First-principles data

cubic B4Sb3As (#215) was studied in PBEsol, where its shear modulus (Hill average) equals 93.89 GPa, its Young's modulus (Hill average) equals 220.2 GPa, its energy of mixing from BSb and BAs in the F-43m structure equals 41.09 meV/atom, its Poisson's ratio (Hill average) equals 0.173, its Vickers hardness (empirical estimate) equals 14.18 GPa and its longitudinal speed of sound in a polycrystal equals 6.293 km/s.

Within PBEsol, a neutral aluminum monovacancy (site 2 of 4) in trigonal GaAl2N3 (#156) (48 atoms per supercell, pure elements as reference) (remark: doubtful: it includes the strain energy of another functional's geometry) is found to have a formation energy of 9.2 eV.

Within MACE-MPA-0 (machine-learned potential), substitutional titanium in tungsten (1/32 substitution) is found to have a substitution energy of -0.8 eV.

rhombohedral Ag2FeNi3O8 (#166) was studied in PBE+U, where its largest spin moment on one atom equals 3.892 μB.